compound  space group  method  result
Hf5BN4  I4/m  DFT (r2SCAN)  compression modulus 255 GPa
TiCuAuIn(112) surface  I-4m2  DFT (r2SCAN)  adsorption energy of the undissociated H₂ molecule with the r²SCAN meta-GGA -0.41 eV